Simulation summary

cubic spinel CdIn2O4, Mg substitutional on In (Mg_{In}), 25% Mg / LDA / calculated widest DOS gap near the Fermi level E_F 1.445 eV / calculated HOMO-LUMO gap 0.000 eV
Ta3Mn3Co3AlGa2 in Imm2 / GGA-PBEsol / shear sound speed (polycrystalline) 3.241 km/s / θ_D from elastic constants 461.2 K
BaPt2Al2 in I4/mmm, (1 0 1)-oriented surface, 8.0 Å film / WC (remark: doubtful: it includes the strain energy of another functional's geometry) / specific surface energy 1.23 J/m2
KSc2F7 in Cmmm, Ti substitutional on Sc (Ti_{Sc}), 25% Ti / HSE / unit cell dimension a 6.537 Å / b 10.59 Å / lattice constant c 4.044 Å / average of the 7 shortest interatomic distances from the doping site 2.044 Å / change in average atomic volume -1.633 %
Sr2MgAu, slab cut parallel to the (110) plane, about 8 Å thick (on the ordered crystal's own axes) / GGA-PBEsol / calculated band gap 0.00 eV
GeS2 in Fdd2, Bi substitutional on Ge (Bi_{Ge}) (site 1 of 2), 1 in 12 / r²SCAN / M_tot per cell 1 Bohr magnetons / largest local spin magnetic moment μ_spin 0.229 Bohr magnetons
YScTe in P4/nmm, (1 0 0)-oriented surface, 10.5 Å film / GGA-PBEsol / specific surface energy 1.01 J/m2
Zr3TaTe8 in R-3m, 2D sheet, 1 layer / rVV10 (remark: doubtful) / near-Fermi-level density of states (DOS, window half-width ≈ 0.2 eV) 0.403 states/eV per atom
LaMo2Si2C in P4/mmm / MACE-MPA-0 (machine-learned potential) / polycrystalline shear modulus in the Voigt-Reuss-Hill approximation 86.99 GPa / Young's modulus E in the Hill approximation 224.0 GPa / stiffness matrix element C11 340.9 GPa / stiffness matrix element C12 151.3 GPa / stiffness matrix element C13 99.97 GPa / stiffness matrix element C33 238.7 GPa
SnGeO4 in Cmmm, Fe substitutional on Ge (Fe_{Ge}), 1 in 8 / r²SCAN / M_tot per cell 4 Bohr magnetons / largest local spin magnetic moment μ_spin 3.271 Bohr magnetons
MgAlGaS2Se2 in P1 / HSE / calculated band gap 3.48 eV
Rb4IrO4 in I4/m, neutral O interstitial (O_{i}), 36-atom cell / r²SCAN (remark: not the ground state) / calculated widest DOS gap near the Fermi level E_F 0.572 eV
In7FeP8 in Fmm2, close pair / r²SCAN (remark: doubtful: the cells may be in different spin or electronic states, so their differences needn't come from the stated change) / pair binding energy (negative = bound) 1.646 eV
CoSnF6 in R-3, Mn substitutional on Co (Mn_{Co}), 1 in 4 / r²SCAN / M_tot per cell 14 Bohr magnetons / largest local spin magnetic moment μ_spin 4.413 Bohr magnetons
La6Rh2CoAu in R3, neutral La vacancy (site 1 of 2), 30-atom cell / GGA-PBEsol / average outward relaxation of the first-neighbor shell around the defect -0.918 Å / displacement d_max of the most displaced host atom 2.325 Å
CrB-type NbB in Cmcm, Zn substitutional on Nb (Zn_{Nb}), 1 in 14 / GGA-PBEsol / near-Fermi-level density of states (DOS, window half-width ≈ 0.4 eV) 0.275 states/eV per atom
PdCu19 in P4/mmm, Li substitutional on Cu (Li_{Cu}) (site 3 of 8), 5.26% Li / MS-PBEl / near-Fermi-level density of states (DOS, window half-width ≈ 0.4 eV) 0.315 states/eV per atom
Ta3Nb8 in C2/m, Hf substitutional on Ta (Hf_{Ta}) (site 1 of 2), 16.7% Hf / r2SCAN+SOC / near-Fermi-level density of states (DOS, window half-width ≈ 0.4 eV) 1.360 states/eV per atom
GaAl5N6 in P3m1, C substitutional on N (C_{N}) (site 5 of 6), 5.56% C / r²SCAN / unit cell dimension a 3.123 Å / lattice constant c 15.14 Å / average of the 4 shortest interatomic distances from the doping site 1.959 Å / change in average atomic volume 0.940 %
Zr3Au2Zn4, (001) film, about 14 Å thick ({10-11} on the underlying hexagonal axes), with Mg for the outermost Zn / GGA-PBEsol / workfunction 3.66 eV
Ta3In, (110) film, about 7 Å thick, with Pb for the outermost In / r²SCAN / calculated band gap 0.00 eV
MgPb2SSe2 in Imm2, (1 0 0)-oriented surface, 10.2 Å film / r2SCAN+SOC (remark: doubtful: it includes the strain energy of another functional's geometry) / specific surface energy 0.58 J/m2
Sr2Pt3PdAl4 in P-4m2, neutral Al-site vacancy (V_{Al}) (site 1 of 3), 30-atom cell, from the pure elements / r2SCAN+D3(BJ) / energy of formation 2.17 eV
HfS2Br2 in C2/m / HSE06+D3 / calculated lowest direct band-gap energy E_dir 2.633 eV
BaCuGa3 in I4mm, (100) surface, 8.8 Å film / r²SCAN (remark: doubtful) / near-Fermi-level density of states (DOS, window half-width ≈ 0.2 eV) 0.569 states/eV per atom
Sr4Hf4O11 in Pmm2 / r²SCAN / E_f -3.47 eV/atom
Ti2TaRu6Al3 in P-3m1 / HSEsol / near-Fermi-level density of states (DOS, window half-width ≈ 0.4 eV) 0.548 states/eV per atom
YZn3N3 in P63/mmc, Si substitutional on N (Si_{N}) (6-fold site), 4.17% Si / r²SCAN / calculated widest DOS gap near the Fermi level E_F 0.400 eV / calculated HOMO-LUMO gap 0.000 eV
Ta3B2 in P4/mbm, Na substituting for Ta (12-fold site), 1 in 18 / BLYP / near-Fermi-level density of states (DOS, window half-width ≈ 0.4 eV) 0.331 states/eV per atom
MoAlO4 in Cmmm / HSE / near-Fermi-level density of states (DOS, window half-width ≈ 0.4 eV) 0.057 states/eV per atom
SrMg2I6 in C2/m, sheet, 2 layers / mTASK / CBM depth below vacuum 1.06 eV
Ti5Si3 in P63/mcm, Ag substitutional on Si (Ag_{Si}), 1 in 12 / rev-vdW-DF2 (remark: doubtful: it includes the strain energy of another functional's geometry) / substitution energy E_sub 2.92 eV